DFT results

Formula, Symmetry, Case, Method, Remark, Result
defect chalcopyrite Ga2CdS4, -, -, AM05, -, Hill-averaged shear modulus GH 22.22 GPa; E_VRH 55.82 GPa; c11 56.95 GPa; c12 25.27 GPa; c13 31.25 GPa
Al3Ga5As4Sb4, Cm, -1% uniaxial strain parallel to [100], DFT-LDA, -, strain-induced change in total energy 0.926 meV/atom; axial stress under uniaxial loading (tensile positive) -1.115 GPa
LaCsSi4, Pmmm, -, DFT (PBEsol), -, density of states N(E) averaged over approximately EF ± 0.2 eV 0.315 states/eV per atom
sinoite (Si2N2O), -, "uniaxial strain ∥ [100]: +2%, transverse dimensions constant", HSE06@PBE, -, calculated minimum direct band gap 6.161 eV
ThRb2F6, P-62m, at the lattice parameters of K2ThF6, DFT (PBEsol), without LO-TO splitting, maximum zone-center phonon frequency (no LO-TO splitting) 464 1/cm
ScInSe3, P3m1, -, PBE+D3(BJ), doubtful, mean electronic dielectric constant ε∞ 7.746; static refractive index n(0) averaged over directions 2.783
tetragonal LaOCl, P4/nmm, "+4.5% biaxial strain in the (100) plane, other dimensions held", LAK, -, electron effective mass 1.03 mₑ
Nb3TaAsP3, Cm, -, DFT (PBEsol), -, calculated energy gap 0.00 eV